Formula	Space group	System	Theory	Remark	Substitution energy [eV]
epsilon-GaTe	P-6m2	Br substituting for Te (site 1 of 2), 1 in 16	r2SCAN+D3(BJ)	-	0.54
rutile GeO2	-	fluorine dopant on an oxygen site, 1 in 16	BLYP	doubtful: it includes the strain energy of another functional's geometry	0.17
aluminum gallium oxide (Al3GaO6)	R3	lead dopant on an aluminum site (site 2 of 3), 1 in 12	DFT-r2SCAN	doubtful: it includes the strain energy of another functional's geometry	8.59
Al2PAs	P3m1	Ge substituting for P, under +1.2% of biaxial strain in the (0001) plane, 1 in 9	PBEsol+D3(BJ)	doubtful: it includes the strain energy of another functional's geometry	2.12
Zr3HfCN3	Pmmm	tungsten dopant on a hafnium site, 1 in 4	DFT-PBE	doubtful: it includes the strain energy of another functional's geometry	3.91
Ag	Fm-3m	Mg substituting for Ag, 1 in 27	DFT (LDA)	doubtful	-0.64
NiPdGeSi	Pm	lead dopant on a germanium site (next to 2 Ge, 2 Ni and 4 Pd), 1 in 8	DFT-PBE	doubtful: it includes the strain energy of another functional's geometry	1.33
Al4GaAs4Sb	Cm	germanium dopant on an arsenic site (site 4 of 4), 1 in 12	DFT-PBE	-	1.46
titanium indium aluminum carbide (Ti4InAlC2)	P-6m2	silicon dopant on an aluminum site, 1 in 4	PET-OMAD-S (machine-learned potential)	-	-0.48
sodium lanthanum zirconium oxide (NaLaZr2O6)	Imm2	bromine dopant on an oxygen site (site 2 of 3), 1 in 18	DFT-PBEsol	-	4.70
B1 TaC	-	boron dopant on a carbon site, 1 in 16	optB88-vdW	doubtful: it includes the strain energy of another functional's geometry	0.20
Ti2Na2Sb2O	I4/mmm	lithium dopant on a sodium site, 1 in 10	r2SCAN+rVV10	doubtful: it includes the strain energy of another functional's geometry	-0.05
magnesium zinc oxide (MgZnO2)	Cm	indium dopant on a zinc site, under -1.5% of biaxial strain in the (10-10) plane ({211} on the underlying cubic axes), 1 in 9	PBE+D3(BJ)	doubtful: it includes the strain energy of another functional's geometry	1.25
indium arsenide (InAs)	Pa-3	tin dopant on an indium site, 1 in 16	DFT-PBEsol	-	0.48
C15 Mo2Zr	-	tungsten dopant on a molybdenum site, 1 in 16	AM05	doubtful: it includes the strain energy of another functional's geometry	0.03
LaRh3B	Pm-3m	C substituting for B, 1 in 8	DFT-r2SCAN	-	1.24